DFT results

When monoclinic MgHgZnS₃ in Cm is calculated with r²SCAN, the formation enthalpy is -0.95 eV atom⁻¹.

When monoclinic NiPtPd₈Bi₂ in C2/m (external pressure of 3 GPa) is calculated with LDA, the density of states N(E) averaged over approximately E_F ± 0.4 eV is 0.890 states/eV per atom.

When trigonal CdHfN₂ in P3m1 is calculated with LDA, the formation enthalpy is -1.09 eV atom⁻¹.

When CdGaAlSTe3 in P1 is calculated with PET-MAD-S 1.6+D3(BJ) (machine-learned potential), the mean atomic volume is 29.6 A^3/atom.

When orthorhombic Hf₃C in Immm is calculated with HSE, the formation enthalpy is -0.49 eV atom⁻¹.

We ran LDA on rhombohedral BiGaO₃ in R3̄ and found that its bulk modulus B_0 is 53 GPa.

When tetragonal HfZr₃P₂ in I4mm is calculated with GGA-PBEsol, the second-order elastic constant C33 is 300.5 GPa, the second-order elastic constant C44 is 67.71 GPa, the unscreened plasma energy averaged over polarisation directions is 4.301 eV, the bare in-plane plasma frequency ω_p,ab is 4.714 eV, the unscreened plasma frequency along c is 3.321 eV and the orientationally averaged ρλ figure of merit is 13.67 10⁻¹⁶ Ω m².

When alpha-titanium in P6₃/mmc ([112̄0], [11̄00] shear strain component = +4.5%) is calculated with PET-OMat-S (machine-learned potential), the lowest zone-centre optic mode frequency (negative when imaginary) is 114.6 cm-1.